Calculated properties

Compound & Case & Theory & Remark & Result \\
\hline
Zr2Al2O7 with an amorphous structure & reaction Zr-O + HCl → Zr-Cl + H-O of one molecule with one Zr-O bond, at one 2.17 Å bond picked for a low transition state and for a low product, with the attacked Zr bonded to 7 O, and the leaving O to 1 Al and 2 Zr at angles of 99° and 138° to the bond, in the product & r²SCAN+rVV10 & a learned potential made the glass; other bonds change too; the molecule falls apart with no barrier; the attacked bond doesn't fully break & distance between the attacked Zr and the leaving O 2.41 Å; distance between the attacked Zr and the Cl of the molecule 3.06 Å; Cl(molecule)–H(transferred) distance 2.69 Å; distance of the transferred hydrogen atom from the leaving oxygen atom 0.98 Å \\
ZrO2 with an amorphous structure & reaction Zr-O + H2S → Zr-SH + H-O of one molecule with one Zr-O bond, for one 1.96 Å bond taken because it yields a low product, with the molecule placed alongside but not yet reacted, the attacked Zr being bonded to 6 O and the leaving O to 2 Zr at an angle of 146° to that bond & r²SCAN+rVV10 & a learned potential made the glass; other bonds change too & distance between the attacked Zr and the leaving O 2.07 Å; distance between the attacked Zr and the S of the molecule 2.80 Å; S(molecule)–H(transferred) distance 1.33 Å; distance of the transferred hydrogen atom from the leaving oxygen atom 2.24 Å \\